{"compound": "hexagonal La3AuAl3Ge2", "space_group": "P-62m, no. 189", "method": "r2SCAN meta-GGA", "heat of formation [eV per atom]": -0.7}
{"compound": "triclinic C34H32Cl4CuN6O2", "space_group": "P-1, no. 2", "method": "r2SCAN+rVV10", "heat of formation [eV per atom]": -0.1}
{"compound": "orthorhombic Na2PbPuF8", "space_group": "Pmmm, no. 47", "method": "r2SCAN meta-GGA", "heat of formation [eV per atom]": -3.3}
{"compound": "monoclinic La3Ir2Al4", "space_group": "C2/m, no. 12", "method": "r2SCAN meta-GGA", "heat of formation [eV per atom]": -0.7}
{"compound": "tetragonal La5AgAl4", "space_group": "P4/mmm, no. 123", "method": "r2SCAN meta-GGA", "heat of formation [eV per atom]": -0.4}
{"compound": "monoclinic YbCu2Mo3O12", "space_group": "P21/m, no. 11", "method": "r2SCAN+U", "heat of formation [eV per atom]": -2.0}
{"compound": "Zr6Ru5Cu", "space_group": "Immm", "method": "r2SCAN meta-GGA", "heat of formation [eV per atom]": -0.6}
{"compound": "hexagonal Ag5Mg3F12", "space_group": "P-62m, no. 189", "method": "r2SCAN meta-GGA", "heat of formation [eV per atom]": -2.4}
{"compound": "RbNa2CeBr6", "space_group": "R3", "method": "r2SCAN+U", "heat of formation [eV per atom]": -2.0}
{"compound": "hexagonal RbCr3S3", "space_group": "P63/m, no. 176", "method": "r2SCAN meta-GGA", "heat of formation [eV per atom]": -1.0}
{"compound": "La3Co3Zn", "space_group": "Cmcm", "method": "r2SCAN meta-GGA", "heat of formation [eV per atom]": -0.1}
{"compound": "Sc2TiInN", "space_group": "P4/mmm", "method": "r2SCAN meta-GGA", "heat of formation [eV per atom]": -1.2}
{"compound": "tetragonal NiPd5", "space_group": "P4/mmm, no. 123", "method": "r2SCAN meta-GGA", "heat of formation [eV per atom]": 0.0}
{"compound": "monoclinic MnAl2I6Br2", "space_group": "C2/m, no. 12", "method": "r2SCAN+U+rVV10", "heat of formation [eV per atom]": -0.9}
{"compound": "NaAu2PSe4", "space_group": "I222", "method": "r2SCAN+rVV10", "heat of formation [eV per atom]": -0.3}
{"compound": "NbIr2Pt", "space_group": "P4/mmm", "method": "r2SCAN meta-GGA", "heat of formation [eV per atom]": -0.6}